Q: What does LDA give for a neutral Mo-on-Te antisite (site 3 of 3) in MoVSeTe3 (P3m1) (24-atom cell, from the pure elements) (remark: doubtful: it includes the strain energy of another functional's geometry)?
A: The energy of formation is 4.5 eV.

Task: estimate the PBE+D3(BJ) result for a neutral Ag vacancy in L12 Ag$_{3}$In (in the silver-rich limit, using a cell of 32 atoms) (remark: doubtful: it includes the strain energy of another functional's geometry).
Answer: energy of formation 0.9 eV

Task: estimate the MACE-MPA-0 (machine-learned potential) result for a neutral O vacancy (site 4 of 4) in HfZr$_{2}$TiO$_{8}$ (Cmm2, #35) (pure-element reservoirs, 24-atom supercell).
Answer: energy of formation 5.5 eV

Task: estimate the PBE result for the neutral C self-interstitial in W$_{2}$CSi (P6$_{3}$/mmc, #194) (pure-element reservoirs, 32-atom supercell).
Answer: energy of formation 0.7 eV

Q: What does PET-MAD-S 1.6 (machine-learned potential) give for a neutral Nb vacancy in NbVC (P3m1, #156) (pure-element reservoirs, 27-atom supercell)?
A: The energy of formation is 4.0 eV.

Task: estimate the MACE-MPA-0 (machine-learned potential) result for neutral O at an interstitial site in Ca$_{3}$LaSi$_{8}$ (P$\bar{4}$m2, #115) (pure-element reservoirs, 24-atom supercell).
Answer: energy of formation -3.7 eV

Q: What does MACE-MPA-0 (machine-learned potential) give for a neutral Sb vacancy in InAlAsSb (P3m1, #156) (pure-element reservoirs, 36-atom supercell)?
A: The energy of formation is 2.8 eV.

Q: What does r2SCAN give for a neutral As vacancy (next to 1 Al and 3 Ga) in GaAl$_{2}$PAs$_{2}$ (P3m1, #156) (pure-element reservoirs, 24-atom supercell) (remark: doubtful: it includes the strain energy of another functional's geometry)?
A: The energy of formation is 3.6 eV.

Q: What does PET-OMat-S (machine-learned potential) give for a neutral Se vacancy in Cd$_{2}$SSe (P3m1, #156) (pure-element reservoirs, 36-atom supercell)?
A: The energy of formation is 2.5 eV.

Q: What does PBE+D3(BJ) give for neutral Li at an interstitial site in GaAl$_{2}$As$_{3}$ (Imm2, #44) (pure-element reservoirs, 30-atom supercell) (remark: doubtful: it includes the strain energy of another functional's geometry)?
A: The energy of formation is 0.3 eV.

Q: What does r2SCAN give for a neutral H interstitial in Ta2O5 (Pbam) (28-atom cell, O-rich)?
A: The energy of formation is 1.3 eV.

Task: estimate the r2SCAN+rVV10 result for a neutral W antisite on the Se site (site 3 of 3) in WMoSe$_{3}$Te (P3m1, #156) (pure-element reservoirs, 24-atom supercell).
Answer: energy of formation 6.1 eV

Task: estimate the PBE result for a neutral Sn antisite on the Nb site in NbSnS$_{2}$ (P6$_{3}$/mmc, #194) (pure-element reservoirs, 32-atom supercell).
Answer: energy of formation 5.1 eV

Q: What does PBE+D3(BJ) give for a neutral Te vacancy (site 3 of 5) in BiSb$_{3}$SeTe$_{5}$ (Cm, #8) (pure-element reservoirs, 30-atom supercell)?
A: The energy of formation is 1.6 eV.

Q: What does r2SCAN give for a neutral Al vacancy (next to 3 As and 1 P) in Al$_{2}$AsP (P3m1, #156) (pure-element reservoirs, 32-atom supercell) (remark: doubtful: it includes the strain energy of another functional's geometry)?
A: The energy of formation is 4.5 eV.

Task: estimate the rev-vdW-DF2 result for a neutral Se vacancy (site 1 of 3) in SnPt$_{2}$Se$_{6}$ (P$\bar{3}$m1, #164) (pure-element reservoirs, 36-atom supercell).
Answer: energy of formation 1.9 eV

Task: estimate the PBEsol result for a neutral N vacancy in chalcopyrite magnesium silicon nitride (pure-element reservoirs, 32-atom supercell).
Answer: energy of formation 5.5 eV

Q: What does MACE-MPA-0 (machine-learned potential) give for neutral H at an interstitial site in face-centered cubic hafnium metal (pure-element reservoirs, 27-atom supercell)?
A: The energy of formation is -0.7 eV.

Q: What does r2SCAN give for a neutral S vacancy (next to 3 W) in WMoS$_{2}$Se$_{2}$ (P3m1, #156) (24-atom supercell at -1.5% equibiaxial strain parallel to (0001), pure elements as reservoirs) (remark: doubtful: it includes the strain energy of another functional's geometry)?
A: The energy of formation is 3.1 eV.

Q: What does LAK give for a neutral Ru vacancy in ruthenium diboride (RuB$_{2}$) (Pmmn, #59) (in the boron-rich limit, using a cell of 24 atoms) (remark: doubtful: it includes the strain energy of another functional's geometry)?
A: The energy of formation is 3.3 eV.

Task: estimate the PBE result for a neutral O vacancy (site 2 of 4) in VTa$_{2}$NbO$_{8}$ (Cmm2, #35) (pure-element reservoirs, 24-atom supercell).
Answer: energy of formation 6.1 eV

Q: What does WC give for a neutral Ge antisite on the Sn site (site 1 of 2) in SnSi$_{2}$Ge$_{3}$ (P3m1, #156) (pure-element reservoirs, 48-atom supercell) (remark: doubtful: it includes the strain energy of another functional's geometry)?
A: The energy of formation is -0.2 eV.

Task: estimate the PBEsol result for the neutral O self-interstitial in SiGe$_{3}$N$_{4}$O$_{2}$ (P1, #1) (pure-element reservoirs, 30-atom supercell).
Answer: energy of formation 0.8 eV

Task: estimate the PBE result for a neutral Ti vacancy in HfZrTiN$_{3}$ (P3m1, #156) (pure-element reservoirs, 24-atom supercell).
Answer: energy of formation 3.0 eV